Within NEVPT2, monocalcium aluminate (P2_1/m) (ion: Cr3+, site: Al) is found to have an energy of Cr³⁺'s ⁴T2 band of 2.23 eV and an energy of Cr³⁺'s ⁴T1(F) band of 3.29 eV.

La3ScO6 (R-3) was studied in NEVPT2, where its energy of Cr³⁺'s ⁴T2 band equals 2.014 eV and its energy of Cr³⁺'s ⁴T1(F) band equals 3.01 eV.